Calculated properties

We ran PBE0-D3(BJ)//ωB97X-D3(BJ) on the reaction C2HCl3(g) + e⁻ → CCl2(g) + CHCl⁻(g) (parent molecule: trichloroethylene) (remark: not checked against measurements) and found that its 0 K thermochemical limit for the reaction is 4.66 eV.

When substitutional Ta (Ta_Si) in diamond cubic Si in Fd-3m (charge -1, 2 unpaired electrons) is calculated with r2SCAN + T-matrix (remark: not checked against measurements; leaves out scattering by the defect's spin or reorientation), the phonon-scattering resonance frequency f_res is 2.1 THz.